First-principles data

Ac2SeSBr2 in P-4m2 by LDA (VWN) => harmonic mean of the directional hole effective masses 0.798 m0
MgMoRu2 intermetallic in P4/mmm, #123 by r²SCAN => formation energy from the elements -0.07 eV/atom
zirconium vanadium nitride (Zr3VN4) in Pmm2, #25 by r²SCAN => electron-phonon coupling strength λ 0.812, electronic mean free path ℓ at 300 K 2.356 nm
BaSrPF in P4/nmm by LDA => conduction-band effective mass 0.71 m0
Cu2Ag3 in Immm by SevenNet-l3i5 (machine-learned potential) (remark: without LO-TO splitting) => highest optical phonon frequency at Γ 175 cm⁻¹
niobium tantalum titanium silicide (Nb2TaTiSi2) in Immm, #71 by HSE03 => average volume per atom 16.1 Å³/atom
LaAl2SiSn in P3m1, #156 by PET-OMAD-S (machine-learned potential) => incompressibility 65 GPa
Li2Pb in Cmcm by PBEsol => average volume per atom 19.9 Å³/atom
vanadium cadmium chloride (V2CdCl6) in C2/m, #12 by r2SCAN+D3(BJ) (remark: not the ground state) => average volume per atom 22.7 Å³/atom
Cd4Hg3S6Se in R3m, #160, P = 4 GPa by PBEsol (remark: without LO-TO splitting) => highest optical phonon frequency at Γ 316 cm⁻¹
calcium indium gallium oxide (Ca6InGaO2) in Fm-3m, #225, P = 1 GPa by HSE06 => average volume per atom 22.2 Å³/atom
B20 RuGe by PET-OMat-S (machine-learned potential) (remark: without LO-TO splitting) => highest optical phonon frequency at Γ 287 cm⁻¹